Simulation summary

tetragonal ZrNb$_{2}$CN$_{2}$ in I4/mmm, no. 139 by HSE -> V/N 11.2 Å^3/atom